Simulation summary

[AM05] TiNbCl6 (space group Fm-3m), at 2 GPa: DOS within ~0.2 eV of EF = 0.594 states/eV per atom
[SCAN] trigonal Pt2 Se6 Ti1 (space group No. 164): DOS within ~0.2 eV of EF = 0.226 states/eV per atom
[optB86b-vdW] rhombohedral Mn3 Ru1 Sn4 (space group No. 146), P = 4 GPa: DOS within ~0.2 eV of EF = 0.521 states/eV per atom, DOS spin polarization near EF = -41.35 %, highest spin moment of any atom = 2.617 Bohr magnetons
[r2SCAN+rVV10] trigonal As1 B1 In1 N1 (space group No. 156), P = 0.5 GPa: DOS within ~0.2 eV of EF = 0.351 states/eV per atom